Computed values

crystal	symmetry	method	remark	electron effective mass [m_e]
BaCaAsBr	R-3m	PBEsol	-	0.65
NaMgCuF6	P312	LDA	doubtful	4.94
InAlBP3	P3m1	HSE06	-	0.23
SrPtO3	Cmcm	PBEsol	-	1.24
Sc6YBiO12	R-3	r2SCAN	doubtful: two programs disagree under PBEsol	3.42
BaCa3Se4	Pm-3m	r2SCAN	-	0.42
AgAl3As2Se2	P-4m2	HSE06	-	0.16
ZrPt2S5Se	P3m1	rVV10	doubtful: the gap is so narrow that the bands may be inverted	0.51
Sr4CaTe5	I4/mmm	PBEsol	doubtful	0.33
ZnAl4As4Se	R3m	optB88-vdW	-	0.12
Rb3K3OSe2	Fmm2	LDA	-	0.27
SrYAuSe3	Cmcm	r2SCAN+SOC	-	0.23